Simulation summary

Compound  Symmetry  System  Method  Remark  A_iso(²⁹Si) [MHz]  b(²⁹Si) (A∥ = a + 2b) [MHz]
diamond cubic Si  Fd-3m  Mg on Si's site, charge 0, spin 1, about C3v symmetry, nucleus: Si with 4 Si at 2.35 to 2.36 Å, 5.81 Å from the atom with the most spin, mean of 6 alike  PBEsol on HSE06 geometries  the isotropic part lacks core polarization  -2.95  -1.15